Computed values

rVV10 run on Sc4C2F3 (P-3m1) finished: C33 = 70.53 GPa, C44 = 20.35 GPa, νH = 0.246
GGA-PBEsol run on Mg3Au4Zn (P4/mmm) finished: C33 = 117.1 GPa, C44 = 59.64 GPa, νH = 0.360, polycrystalline P-wave velocity = 3.534 km/s, transverse elastic wave velocity in the polycrystal = 1.652 km/s, Debye temperature from elastic constants = 216.4 K
GGA-PBEsol run on La5NS4 (R-3m) finished: C33 = 138.5 GPa, C44 = 71.60 GPa, νH = 0.294, polycrystalline P-wave velocity = 5.104 km/s, transverse elastic wave velocity in the polycrystal = 2.756 km/s, Debye temperature from elastic constants = 322.0 K
GGA-PBEsol run on Ru4PdSi5 (P4/mmm) finished: C33 = 360.7 GPa, C44 = 78.68 GPa, νH = 0.326, polycrystalline P-wave velocity = 6.681 km/s, transverse elastic wave velocity in the polycrystal = 3.398 km/s, Debye temperature from elastic constants = 487.1 K
rVV10 run on Pd2Te2SeS (P3m1) finished: C33 = 73.74 GPa, C44 = 12.36 GPa, νH = 0.358
GGA-PBEsol run on LaYNi4Sn2 (P-6m2) finished: C33 = 96.95 GPa, C44 = 42.09 GPa, νH = 0.302, polycrystalline P-wave velocity = 4.305 km/s, transverse elastic wave velocity in the polycrystal = 2.292 km/s, Debye temperature from elastic constants = 290.4 K
GGA-PBEsol run on BaMnWO6 (P312) finished: C33 = 115.8 GPa, C44 = 33.96 GPa, maximum site-projected spin moment = 2.522 μB, νH = 0.323, polycrystalline P-wave velocity = 5.047 km/s, transverse elastic wave velocity in the polycrystal = 2.582 km/s
r2SCAN meta-GGA run on CaMg2CdTe2Se2 (I4/mmm) finished: C33 = 101.2 GPa, C44 = 29.82 GPa, νH = 0.254, polycrystalline P-wave velocity = 4.420 km/s, transverse elastic wave velocity in the polycrystal = 2.539 km/s, Debye temperature from elastic constants = 284.7 K
GGA-PBEsol run on Ni4Al (I4/m) finished: C33 = 278.7 GPa, C44 = 123.8 GPa, νH = 0.322, polycrystalline P-wave velocity = 6.320 km/s, transverse elastic wave velocity in the polycrystal = 3.240 km/s, Debye temperature from elastic constants = 488.6 K
GGA-PBEsol run on V4AuSiC2 (P-6m2) finished: C33 = 352.9 GPa, C44 = 105.8 GPa, νH = 0.295, polycrystalline P-wave velocity = 6.596 km/s, transverse elastic wave velocity in the polycrystal = 3.555 km/s, Debye temperature from elastic constants = 521.9 K
GGA-PBEsol run on Ni3AgAl2 (P4/mmm) finished: C33 = 193.7 GPa, C44 = 112.3 GPa, νH = 0.329, polycrystalline P-wave velocity = 5.753 km/s, transverse elastic wave velocity in the polycrystal = 2.907 km/s, Debye temperature from elastic constants = 420.6 K
GGA-PBEsol run on Ti4RuPd (P4/mmm) finished: C33 = 225.0 GPa, C44 = 92.42 GPa, νH = 0.289, polycrystalline P-wave velocity = 6.144 km/s, transverse elastic wave velocity in the polycrystal = 3.345 km/s, Debye temperature from elastic constants = 449.7 K